Calculated properties

According to r2SCAN, SrCePd₂Sn₄ intermetallic (Amm2) has a density of electronic states at εF of 0.38 per eV per atom.

According to r²SCAN+rVV10, the rubidium mercury scandium telluride RbHgScTe₃ (Cmcm) has an avg. Bader charge (Rb) of 0.80 e, an avg. Bader charge (Hg) of 0.01 e, an avg. Bader charge (Sc) of 1.72 e and an avg. Bader charge (Te) of -0.84 e.

According to r2SCAN, NaBa3Y3Si6O20 (Ama2) has a cell volume per atom of 14.6 Å3/atom.

At the r²SCAN+U+rVV10 level, the potassium indium vanadium iodide K₂InVI₆ (R3) shows an absolute value of the spin moment μS at the In site (SOC included) of 0.26 μ_B and an absolute value of the spin moment μS at the V site (SOC included) of 2.70 μ_B.